Mg2CdZn2O5 (R3m), neutral Cd-on-Zn antisite (site 1 of 2), 30-atom cell, from the pure elements | LDA (remark: doubtful: it includes the strain energy of another functional's geometry) | formation energy 0.72 eV
FeB-type TiSi (Pnma), (100) surface, 16.3 Å film | PBE | average DOS within approximately ±0.2 eV of the Fermi level 0.517 states/eV per atom
SnMgTiTe4, sheet | r2SCAN (remark: doubtful) | electron work function 5.06 eV
(111) L12 LaPd₃ surface (Pm3̄m), film thickness 7.2 Å | PBE | electron work function 3.56 eV